HoMgIn in P-62m by DFT-r2SCAN -> optical reflectivity R at 450 nm 56 %, optical reflectivity R at 550 nm 60 %, optical reflectivity R at 633 nm 62 %, optical reflectivity R at 650 nm 62 %
Sr2Au2Al in Fdd2 by DFT-r2SCAN -> optical reflectivity R at 450 nm 65 %, optical reflectivity R at 550 nm 65 %, optical reflectivity R at 633 nm 67 %, optical reflectivity R at 650 nm 67 %
orthorhombic Ca2GaNi2 in No. 71 by DFT-r2SCAN -> optical reflectivity R at 450 nm 46 %, optical reflectivity R at 550 nm 57 %, optical reflectivity R at 633 nm 56 %, optical reflectivity R at 650 nm 56 %
orthorhombic Hf3InZr2 in No. 65 by DFT-r2SCAN -> optical reflectivity R at 450 nm 53 %, optical reflectivity R at 550 nm 53 %, optical reflectivity R at 633 nm 57 %, optical reflectivity R at 650 nm 59 %
LaMg2Ni3 in P6/mmm by DFT-r2SCAN -> optical reflectivity R at 450 nm 49 %, optical reflectivity R at 550 nm 50 %, optical reflectivity R at 633 nm 50 %, optical reflectivity R at 650 nm 49 %
orthorhombic NiY2Zn in No. 38 by DFT-r2SCAN -> optical reflectivity R at 450 nm 55 %, optical reflectivity R at 550 nm 56 %, optical reflectivity R at 633 nm 56 %, optical reflectivity R at 650 nm 57 %
orthorhombic AlCuNb in No. 38 by DFT-r2SCAN -> optical reflectivity R at 450 nm 49 %, optical reflectivity R at 550 nm 56 %, optical reflectivity R at 633 nm 58 %, optical reflectivity R at 650 nm 59 %
orthorhombic BBr2C2La3 in No. 62 by DFT-r2SCAN -> optical reflectivity R at 450 nm 20 %, optical reflectivity R at 550 nm 21 %, optical reflectivity R at 633 nm 19 %, optical reflectivity R at 650 nm 22 %
tetragonal AlFe5Ga2 in No. 139 by DFT-r2SCAN -> optical reflectivity R at 450 nm 51 %, optical reflectivity R at 550 nm 49 %, optical reflectivity R at 633 nm 47 %, optical reflectivity R at 650 nm 48 %
orthorhombic Ir2SbSn in No. 26 by DFT-r2SCAN -> optical reflectivity R at 450 nm 45 %, optical reflectivity R at 550 nm 50 %, optical reflectivity R at 633 nm 52 %, optical reflectivity R at 650 nm 53 %
trigonal BaCaIn2Mg2 in No. 164 by DFT-r2SCAN -> optical reflectivity R at 450 nm 51 %, optical reflectivity R at 550 nm 47 %, optical reflectivity R at 633 nm 54 %, optical reflectivity R at 650 nm 54 %
tetragonal CuLa2P4Pd3 in No. 115 by DFT-r2SCAN -> optical reflectivity R at 450 nm 44 %, optical reflectivity R at 550 nm 43 %, optical reflectivity R at 633 nm 38 %, optical reflectivity R at 650 nm 37 %